Calculated properties

tetragonal Ba2AgAuO4 in P4/mmm by DFT (PBEsol) → volume 18 Å³ per atom